We ran r2SCAN on interstitial O in α-Al2O3 in R-3c (net spin 2 μB at charge +2 and 1 μB at charge +1) (remark: the same atoms are lower as another defect; the spin is unsure; one charge would lose its carrier to a band; from an extrapolated curve; such values missed their lab check) and found that its relaxation energy (charge +2, from the geometry of charge +1) is 0.84 eV and its Huang Rhys factor (charge +2, from the geometry of charge +1) is 14.
We ran HSE06 on r2SCAN+rVV10 geometries on HfO2:Si (6.25 cat%) in the monoclinic P21/c phase (Hf30Si2O64 SQS supercell, one configuration, matched to the polar phase's (001) plane at -1% biaxial strain, own lowest-energy orientation) (remark: not checked against measurements; the monoclinic phase is strongly distorted) and found that its energy relative to the polar Pca21 film is -49.8 meV per formula unit.
We ran LAK on r2SCAN+rVV10 geometries on 2H-MoSe2:P (P63/mmc, [P] = 5.0×10²⁰ cm⁻³, 1.56% of Se sites) (ordered uncharged dopants in a bulk layered crystal, r2SCAN+rVV10-optimized lattice of the undoped material, spin-orbit effects ignored) (remark: not checked against measurements) and found that its shift on doping of the lowest level into which the valence band edge splits (minority spin) is -0.524 eV, its spectral weight of the lowest level into which the valence band edge splits (minority spin) is 8 %, its shift on doping of the second-lowest level into which the valence band edge splits (minority spin) is 0.095 eV and its spectral weight of the second-lowest level into which the valence band edge splits (minority spin) is 91 %.
When the etch step H2O2(g) → H2O (near the surface, with no covalent bond to it) + O (on its neighbour Ge and a further Si), with the surface's Ge-Si parted (the first reaction of H2O2 near the Si-Ge back bond of (*Ge)(*Si)(*SiH)SiH; Ge in place of one of the site's Si neighbours) on H-terminated Si(100)-(2×1), one H per dimer atom (surface area of 1.18 nm² per cell) is calculated with HSE06-D3(BJ)//r2SCAN+rVV10 with a ωB97M-V cluster correction (remark: r2SCAN+rVV10 missed its lab check on barriers; another bond may react more easily), the activation barrier (from the adsorbed state) is 1.35 eV, the transition-state energy (relative to the separated reactants) is 1.09 eV, the reverse barrier is 5.34 eV and the overall barrier (largest rise from any state to a later one) is 1.35 eV.
When (cyclopentadienyl)tris(dimethylamido)hafnium adsorbed on a full inhibitor layer of ethanethiol (bound by EtSH → C2H5S* + ½ H2; 6.1 per nm²) on bare W(110) (1.48 nm² cell) is calculated with optB88-vdW//r2SCAN+rVV10 (remark: not checked against measurements), the molecular adsorption energy (negative if bound) is -0.58 eV.
When an O atom (bonded to 1 Ga and 2 Zn; 3.03 Å from the defect) at interstitial H (charge -1; as H on metal; nearest metals Zn at 1.6 Å, Zn at 1.8 Å, Zn at 2.8 Å, Zn at 3.2 Å and Ga at 3.3 Å) in amorphous Ga-Zn oxide (Ga:Zn = 1:2) is calculated with r2SCAN (remark: not checked against measurements; a learned potential made the glass; usually not the lowest form at this charge; includes a lasting rearrangement of the glass; without the cell's charged background, about 0.2 eV higher per unit of positive charge; with the core hole its sign may differ), the initial-state O 1s binding-energy shift (relative to its element's mean in the defect-free film) is 0.00 eV and the initial-state O 1s binding-energy shift (relative to the same atom without the defect) is 0.00 eV.
When adsorbed SiCl(CH3)3 on the bare (111) facet of Cu2O (not dissociated, surface concentration 0.81E14 cm-2) is calculated with HSE06-D3//r2SCAN+rVV10 (remark: not checked against measurements; at best metastable, as a reacted form is lower in r2SCAN+rVV10), the adsorption energy (negative if bound) is -1.26 eV.
We ran scalar-relativistic r2SCAN on an isolated pair of neutral Cl and Cr atoms (lowest electronic state found, spin-unrestricted) and found that its expectation value of S² (0.2 Å apart) is 0.78, its expectation value of S² (0.25 Å apart) is 0.78, its expectation value of S² (0.3 Å apart) is 0.77, its expectation value of S² (0.35 Å apart) is 0.76, its expectation value of S² (0.4 Å apart) is 3.75 and its expectation value of S² (0.45 Å apart) is 0.75.
We ran ωB97M-V//ωB97X-D3(BJ) on the reaction SnF(NH2)2⁺(g) → SnF(NH2)⁺(g) + NH2(g) (remark: not checked against measurements) and found that its dissociation energy at 0 K is 2.62 eV.
We ran dielectric-dependent range-separated hybrid r2SCAN on Sb substitutional at the Se site of freestanding single-layer 1T-PtSe2 (remark: such values missed their lab check) and found that its transition level above valence band (+1/0) is 0.42 eV, its transition level below conduction band (+1/0) is 2.05 eV, its transition level relative to the vacuum level (+1/0) is -6.02 eV, its transition level above valence band (0/-1) is 1.17 eV, its transition level below conduction band (0/-1) is 1.31 eV and its transition level relative to the vacuum level (0/-1) is -5.28 eV.
When W_Al–Al_i defect pair in Al5W in P6322, #182 (energetically most favorable configuration among those sampled) is calculated with RPBE + dilute-defect thermodynamics (remark: not checked against measurements), the effective (Arrhenius) formation energy at 300 °C (stoichiometric crystal) is 5.70 eV, the effective (Arrhenius) formation energy at 300 °C (0.2 at.% excess Al) is 6.78 eV and the effective (Arrhenius) formation energy at 300 °C (0.2 at.% excess W) is 4.32 eV.
We ran r2SCAN on an N dangling bond (backed by two Si) near the interface of nitrided SiO2 on Si0.75Ge0.25(110) strained to Si (0.3 Å into the amorphous SiO2 from interface 2, total charge +1, reaction: N-H → bare N + H in a nearby bond) (remark: one path at one site in one model; the bonds that change differ from those named; a carrier stays in the bands, so the reacting atoms have another charge; not checked against measurements) and found that its forward barrier is 3.05 eV.
We ran r2SCAN on a defect pair of a substitutional Al dopant and a vacancy in Au (at the lowest point of the migration energy curve) (remark: a rival form or path lies close; the same calculation in PBEsol missed its lab check) and found that its lowest principal value of the elastic dipole (positive if it expands the crystal) is -10.7 eV, its middle principal value of the elastic dipole (positive if it expands the crystal) is -10.1 eV and its highest principal value of the elastic dipole (positive if it expands the crystal) is -10.1 eV.
We ran r2SCAN on Sc-doped wurtzite GaN with Sc on 41.7% of cation sites (uniform switching path through layered-hexagonal, (0001) film, ε_biax = +2%, one quasirandom Ga28Sc20N48 cell) (remark: the same calculation in r2SCAN+rVV10 missed its lab check; real films switch at far lower fields) and found that its intrinsic coercive field from the path's steepest slope (forward) is 15.4 MV/cm and its intrinsic coercive field from the path's steepest slope (backward) is 15.5 MV/cm.
When gaseous GaClBr (name: bromochlorogallium) is calculated with ωB97X-D3(BJ), the Hirshfeld charge on the Ga atom is 0.39 e, the Hirshfeld charge on the Cl atom is -0.21 e, the Hirshfeld charge on the Br atom is -0.17 e, the Hirshfeld spin population on the Ga atom is 0.67, the Hirshfeld spin population on the Cl atom is 0.14 and the Hirshfeld spin population on the Br atom is 0.18.
When a-In-Ga-Zn-O (In:Ga:Zn = 1:3:6) containing an H_i defect (S1 (154-atom structural model)) is calculated with r2SCAN (remark: a learned potential made the glass; not checked against measurements; the RPA puts such levels lower in energy), the transition level below conduction band (+1/-1, between each charge's most stable site, counting only the hydride at -1) is -0.55 eV and the transition level below conduction band (+1/-1, between each charge's most stable site) is -0.41 eV.
We ran HSE06-D3(BJ)//r2SCAN+rVV10 on the reaction NH2* + butanal → N=C4H8* + H2O on AlN(0001) with a mixed 3:1 NH2:NH3 termination, one group on every top Al atom (A = 1.00 nm² per cell) (remark: r2SCAN+rVV10 missed its lab check on barriers; a higher saddle may lie on the way; a lower path may exist; a lower, reacted state exists; other bonds change too; the polar slab has an unscreened field) and found that its activation barrier (from the adsorbed state) is 2.02 eV.
When B on Ge's site next to interstitial H in zinc-blende SiGe in F-43m (an ordered alloy, in its lowest form at each charge) is calculated with HSE06 (remark: the pair may not be bound; not checked against measurements), the transition level above the valence band top at a hydrostatic volume change of -1.5% (0/-2) is 0.920 eV, the transition level above the valence band top at a hydrostatic volume change of +1.5% (0/-2) is 0.997 eV, the transition level above the valence band top at -2% biaxial strain in the (001) plane in the most favourable orientation (0/-2) is 0.784 eV, the transition level above the valence band top at -1% strain under uniaxial stress along [110] in the most favourable orientation (0/-2) is 0.880 eV and the transition level above the valence band top at +1% strain under uniaxial stress along [110] in the most favourable orientation (0/-2) is 0.939 eV.
When an O atom (neighbours Zn at 1.90 Å (which has 3 O), Ga at 1.93 Å (5 O), In at 2.16 Å (4 O); 2.15 Å from the defect) at an O vacancy (charge +2; the missing O was bonded to 1 In and 3 Zn; nearest metals In at 1.6 Å, Zn at 2.5 Å, Zn at 2.5 Å, Zn at 2.7 Å and Ga at 3.0 Å) in amorphous oxide with a metal composition of In:Ga:Zn = 1:1:4 is calculated with r2SCAN with half a core hole (remark: such values missed their lab check; a learned potential made the glass), the shift of the onset of the O K-edge absorption (relative to the same atom without the defect) is -0.66 eV and the shift of the centroid of the O K-edge absorption (relative to the same atom without the defect) is -0.07 eV.
When (ethylcyclopentadienyl)(pyrrolyl)ruthenium adsorbed on amorphous WO3 with 4.1 OH per nm² (a model of tungsten's native oxide) (1.46 nm² cell) is calculated with r2SCAN+rVV10 (remark: one patch of a glass that a learned potential made), the change in the cell's dipole moment on adsorption (positive if its positive end points outward) is 0.80 e Å, the zero-point correction to the adsorption energy is 0.06 eV and the harmonic entropy of adsorption (250 °C, 1 bar) is -207 J/(mol K).
When the cleavage of the Ge–Si bond by HF in water for the GeH(SiH3)F-SiH3 cluster model of SiGe (with 3 extra explicit water molecules and 1 M etchant, via an associative route) is calculated with LC-ωPBE-D3(BJ)/SMD//B3LYP-D4 (remark: this method missed its lab check; ωB97M-V's barriers for Ge and SiGe are far above those from measured etch rates), the Gibbs energy barrier at 25 °C (largest rise from the reactants or any minimum reached first) is 165.2 kJ/mol and the log10 of the Eyring rate per bond in s⁻¹ (25 °C, 1 mol/L of etchant) is -16.1.
When a defect pair of P substituting for Si and a H interstitial in 4H-SiC (Si(h) site, total magnetization 1 μ_B (q = +1) and 0 μ_B (q = 0), metastable structure at q = +1) is calculated with HSE06 (remark: one charge is never the lowest (negative U); such energies were too low in their lab check), the vertical emission energy if radiative (electron capture at charge +1) is 1.66 eV and the vertical photoionization energy (hole release from charge +1) is 1.48 eV.
When an isolated pair of neutral Mg and Sc atoms (lowest electronic state found, relative to the separate atoms) is calculated with scalar-relativistic r2SCAN (remark: not checked against measurements), the interaction energy (1 Å apart) is 70.99 eV, the interaction energy (1.1 Å apart) is 47.95 eV, the interaction energy (1.2 Å apart) is 32.12 eV, the interaction energy (1.3 Å apart) is 21.80 eV, the interaction energy (1.4 Å apart) is 15.14 eV and the interaction energy (1.5 Å apart) is 10.80 eV.
When the reaction Ir(CH2CHCH2)2(CH2CCH2)* → Ir(CH2CHCH2)2* + CH2CCH2* on Ir(211) is calculated with r2SCAN+rVV10//rev-vdW-DF2 (remark: the same calculation in rev-vdW-DF2 missed its lab check), the activation barrier from the adsorbed reactant is 0.07 eV.